Calculated properties

At the HSE06 ΔSCF on r2SCAN geometries level, a V_Al-Ga_Al pair in wurtzite AlN (charge -3, atom: N with 2 Al at 1.78 Å and 1 Ga at 1.85 Å, 1.9 Å from the defect) (remark: such values missed their lab check) shows a core-level N 1s binding-energy shift (relative to the perfect crystal) of -2.89 eV.